formula	space group	functional	result
monoclinic Ni4Sb3Te3	Pm	DFT (r2SCAN)	density 7.53 g/cm³; cohesive energy 3.53 eV/atom; states at Fermi level 0.477 per eV per atom
monoclinic Ge4O14Pb3SnZn	C2	DFT-PBEsol	density 6.80 g/cm³
orthorhombic ordered CsTe0.5S1.5	Pnma	r²SCAN+rVV10	density 3.32 g/cm³; energy above competing phases 44 meV/atom; cohesive energy 3.07 eV/atom
orthorhombic Br3InMg	Pnma	r²SCAN+rVV10	density 4.47 g/cm³; energy above competing phases 4 meV/atom; cohesive energy 3.10 eV/atom
orthorhombic BCNi6	Pmn2_1	DFT (r2SCAN)	density 8.56 g/cm³; energy above competing phases 56 meV/atom; cohesive energy 5.28 eV/atom; states at Fermi level 0.57 per eV per atom
rhombohedral Pd4Y3	R-3	DFT (r2SCAN)	density 7.98 g/cm³; energy above competing phases -7 meV/atom; cohesive energy 5.04 eV/atom; states at Fermi level 0.39 per eV per atom
triclinic B4O5S	P1	r²SCAN+rVV10	density 2.07 g/cm³; energy above competing phases 39 meV/atom; cohesive energy 6.45 eV/atom
MoRhP	Pnma	DFT (r2SCAN)	density 9.39 g/cm³; energy above competing phases 16 meV/atom; cohesive energy 5.46 eV/atom; states at Fermi level 0.34 per eV per atom